First-principles data

hexagonal Fe1 Sb1 V1 in P6_3/mmc, -1.5% uniaxial strain along [1-100] by PBEsol+DMFT => max. long-lived d moment (PM state) 0.662 μB, largest unscreened (instantaneous) d-shell local moment 2.016 μB, QP mass enhancement 1.696